Ru₂ReNb₃ [#164] by r2SCAN -> formation energy -0.3 eV per atom
GeClF [#19] by r2SCAN+rVV10 -> formation energy -1.6 eV per atom
GaCsH₄ [#44] by r2SCAN -> formation energy -0.3 eV per atom
ScCuSb2 [P4/nmm] by r2SCAN+rVV10 -> formation energy -0.5 eV per atom
AlInS₃ [#4] by HSE06+D3 -> formation energy -0.9 eV per atom
HgXe₃ [#194] by r2SCAN+D4 -> formation energy 0.0 eV per atom
TlAl₃B₄O₁₂ [#155] by r2SCAN -> formation energy -2.7 eV per atom
AlKS₂ [#166] by r2SCAN -> formation energy -1.4 eV per atom
PoSe₂ [#58] by r2SCAN+rVV10 -> formation energy 0.0 eV per atom
ZrTe [#129] by r2SCAN+rVV10 -> formation energy -1.0 eV per atom
IrBa₂H₅ [#107] by r2SCAN+rVV10 -> formation energy -0.7 eV per atom
SnLi₂S₂ [#164] by r2SCAN -> formation energy -1.0 eV per atom